Calculated properties

α-cristobalite SiO2(101) surface with a single-silanol density of 4.9 nm⁻², reaction O-SiH(NMe2)2* + H → O-SiH(NMe2)(NMeCH2)* + H2 (hydrogen abstraction by a radical; following O-H* + SiH(NMe2)3 → O-SiH(NMe2)2* + HNMe2; the grafted Si is bonded to one O of the surface), 1.63 nm² surface cell by ωB97M-V//r2SCAN+rVV10 (remark: not checked against measurements) => transition-state energy relative to the adsorbed state 0.20 eV, E_TS − E(separated reactants) 0.31 eV, reverse barrier height with respect to the products in their adsorbed state 0.70 eV, energetic span δE, max(E_j − E_i) with state j after state i, desorption included 0.31 eV
a-Si3N4 with coverages of 4.3 nm⁻² for F and 4.3 nm⁻² for NH, etch step (*N)2SiF2 + CF4(g) → (*N)SiF3 + *N(CF3) (CF4 breaking the Si-N back bond; once the site has reacted with 1 HF), Si site with initial bond lengths Si-F 1.58, 1.58 Å and Si-N 1.72, 1.74 Å, breaking the 1.72 Å bond, 1.16 nm² cell by rev-vdW-DF2//r2SCAN+rVV10 (remark: r2SCAN+rVV10 missed its lab check on barriers; its edge-sharing tetrahedra may be unusually reactive; one patch of a glass that a learned potential made; one site of one small amorphous model; the surface is metastable, as it has a lower form) => intrinsic activation barrier (referenced to the adsorbed reactants) 3.31 eV, energy of the transition state with respect to the infinitely separated reactants 3.04 eV, E_a,rev 3.81 eV, effective barrier (largest energy rise from an earlier to a later state along the pathway) 3.31 eV
silicon (100) surface, 2×1 dimer reconstruction, with one chlorine atom on each dimer atom, reaction SiHCl3 → SiHCl2* + Cl* (opening one of the surface's Si-Si bonds), 1.18 nm² supercell by r2SCAN+rVV10 (remark: this method missed its lab check on barriers; a higher saddle may lie on the way; an unconfirmed saddle) => ΔE‡ (from the adsorbed state) 3.31 eV, energy of the transition state with respect to the separated reactants 3.04 eV
Si0.5Ge0.5(100)-(2×1) slab with one H adsorbed on each atom of the surface dimers, reaction Si-H* + SiH2Cl2 → Si-Cl* + SiH3Cl, 1.22 nm² supercell by optB88-vdW//r2SCAN+rVV10 (remark: r2SCAN+rVV10 missed its lab check on barriers; one random arrangement of the alloy) => ΔE‡ (from the adsorbed state) 1.37 eV, energy of the transition state with respect to the separated reactants 0.97 eV
bare α-Al2O3(0001), etch step CHF3(g) → CF2 (near the surface, with no covalent bond to it) + F (on 1 Al) + H (on 1 O) (CHF3 breaking its C-F bond), 1.37 nm² cell by ωB97M-V//r2SCAN+rVV10 (remark: not checked against measurements) => ΔE‡ relative to the adsorbed state 0.73 eV, E_TS − E_separated reactants -0.08 eV, reverse reaction barrier 0.16 eV